- germanium (Ge) (space group Fd-3m), ordered substitutional alloy with B occupying 1/16 of the Ge sites, neutral Ge₁₅B supercell, space group F-43m, uniaxial tension along [111], all other stress components relaxed: DFT-r2SCAN shortest Ge-B distance (among the unstrained crystal's neighbours, at the highest stress) 2.15 Å, longest Ge-B distance (among the unstrained crystal's neighbours, at the highest stress) 2.74 Å, shortest Ge-Ge distance (among the unstrained crystal's neighbours, at the highest stress) 2.47 Å, longest Ge-Ge distance (among the unstrained crystal's neighbours, at the highest stress) 2.77 Å
- first-order saddle point on the gas-phase ligand-exchange pathway from RhCl₃ + BH₃ to RhHCl₂ + BH₂Cl, along the triplet reaction coordinate: ωB97X-D3(BJ) B-Cl distance (forming bond) 1.96 Å, B-Cl Mayer bond order (forming bond) 0.68
- dissociative attachment (e + Cu(O₂CH) → O₂CH⁻ + Cu, gas phase): PBE0-D3(BJ)//ωB97X-D3(BJ) (remark: not checked against measurements) thermochemical threshold energy at 0 K -0.01 eV
- unpassivated surface of amorphous InGaZnO₄, etch step *ZnF + HF(g) → *ZnF-F + H (on 1 O) (HF splitting its H-F bond; once the site has reacted with 1 HF), at a site with one Zn that starts bonded to F at 1.96, O at 1.96, O at 1.98 and O at 2.04 Å, 1.16 nm² cell: rev-vdW-DF2//r2SCAN+rVV10 (remark: not checked against measurements; one patch of a glass that a learned potential made; the reference surface relaxed to a lower form) adsorption energy before reaction (negative if bound) -0.83 eV, reaction energy (from the separated reactants to the product) -0.74 eV